At the r²SCAN level, a neutral ruthenium interstitial in YRu2Si2 [I4/mmm] (25-atom supercell) shows a D(E) averaged from about 0.4 eV below to about 0.4 eV above EF of 0.465 states/eV per atom. At the r²SCAN level, Rh [Fm-3m] shows a D(E) averaged from about 0.4 eV below to about 0.4 eV above EF of 1.329 states/eV per atom, a Hill shear modulus of 165.0 GPa, a Hill Young's modulus EH of 414.5 GPa, an elastic constant C11 of 450.2 GPa, an elastic constant C12 of 199.7 GPa and an elastic constant C44 of 198.4 GPa. Experiment gives it a shear modulus of 154.2 GPa, a Young's modulus of 379 GPa (fcc), a C11 of 413 GPa (fcc, 300 K), a C12 of 194 GPa (fcc, 300 K) and a C44 of 184 GPa (fcc, 300 K). According to GFN1-xTB (tight binding), a chlorine dopant on a sulfur site (site 3 of 3) in TiMoS3Se [P3m1] (1 in every 12 substituted) (remark: doubtful: it relaxed to a cell whose proportions differ from the given one's by over 8%) has a D(E) averaged from about 0.4 eV below to about 0.4 eV above EF of 0.544 states/eV per atom. According to LDA, a neutral iridium monovacancy in TiIrO4 [Cmmm] (24-atom supercell) has a D(E) averaged from about 0.4 eV below to about 0.4 eV above EF of 0.496 states/eV per atom.